| compound | system | functional | shortest O-Ru distance (adsorbate O, surface Ru) [Å] |
|---|---|---|---|
| atomic O adsorbed on Ru(0001) precovered with 1.3 dmpd per nm² | 1.59 nm² cell, dmpd: 2,4-dimethylpentadienyl | rev-vdW-DF2 | 2.00 |